Computed values

Compound; Space group; Case; Theory; Remark; Theoretical gap between filled and empty levels [eV]; Net spin moment of the cell [μB]; Largest spin moment on one atom [μB]
Cu1 Rh1 Sn1 Ti1; F-43m, No. 216; neutral titanium-on-copper antisite defect, 32-atom cell; HSE; doubtful: the moment doesn't fit the electron count, so bands are partly filled on this k-mesh; 0.000; 2.5; 1.299